Simulation summary

With PBEsol on r²SCAN+rVV10 geometries, we obtain for a freestanding (110)-oriented film of TiO₂ in the α-PbO₂ structure (Pbcn, 4 cation layers thick) (Miller indices referred to a 4.5 × 5.5 × 4.9 Å cell, 3 H₂O adsorbed per 35 Å² surface cell on each side) (remark: not checked against measurements; some molecules are loosely bound and turn easily; sensitive to the arrangement of H) a magnitude of the difference between its faces' vacuum levels of 0.40 eV.
Calculations on a free-standing rock-salt (Fm-3m) ZnO(100) slab with 8 cation layers (2×2 surface unit cell, area 36 Å², H₂O adsorbed on both sides, 4 on each) with PBEsol on r²SCAN+rVV10 geometries (remark: not checked against measurements; sensitive to the arrangement of H) yield a magnitude of the difference between its faces' vacuum levels of 0.01 eV.
With r²SCAN on r²SCAN+rVV10 geometries, we obtain for a free-standing (011) film of 8 cation layers cut from monoclinic (P21/c) Hf0.5Zr0.5O2 (Hf and Zr in alternate planes, with 3 × (O replaced by 2 F) on each face per 38 Å² cell) (remark: not checked against measurements) a magnitude of the difference between its faces' vacuum levels of 0.01 eV.
Calculations on a free-standing (112̄0) film of 8 cation layers cut from hexagonal (P-3m1) La₂O₃ (Miller indices referred to a 3.9 × 3.9 × 6.1 Å cell, 4 H₂O adsorbed per 41 Å² surface cell on each side) with LDA on r²SCAN+rVV10 geometries (remark: not checked against measurements; some molecules are loosely bound and turn easily; sensitive to the arrangement of H) yield a magnitude of the difference between its faces' vacuum levels of 0.17 eV.
With r²SCAN on r²SCAN+rVV10 geometries, we obtain for a free-standing (100) slab of tetragonal (P42/nmc) HfO₂ with 8 cation layers (Miller indices referred to a 3.6 × 3.6 × 5.2 Å cell, 4 H₂O adsorbed per 37 Å² surface cell on each side) (remark: not checked against measurements; it may have no barrier to the lower form; some molecules are loosely bound and turn easily; sensitive to the arrangement of H; only metastable) a magnitude of the difference between its faces' vacuum levels of 0.05 eV.